First-principles data

crystal; space group; case; functional; result
α-Al2O3; R-3c; C_O-Mg_Al associate, charge 0, spin 1/2, about C1 symmetry, nucleus: Al with 5 O at 1.85 to 1.98 Å and 1 C at 2.05 Å, 2.05 Å from the atom with the most spin; DD-PBE0 on HSE06 geometries; "quadrupole coupling eQVzz/h of ²⁷Al -5.04 MHz; net spin on the atom (in its Voronoi cell) 0.033 electrons"
wurtzite AlN; P63mc; Mn_Al, charge +1, spin 3/2, about Cs symmetry, nucleus: Al with 4 N at 1.87 to 1.94 Å, 3.05 Å from the atom with the most spin, mean of 2 alike; HSE; "quadrupole coupling eQVzz/h of ²⁷Al 5.88 MHz; field-gradient asymmetry η 0.27; net spin on the atom (in its Voronoi cell) 0.004 electrons; net s spin on the atom (in its PAW sphere) 0.001 electrons; net p spin on the atom (in its PAW sphere) 0.001 electrons; net d spin on the atom (in its PAW sphere) 0.001 electrons"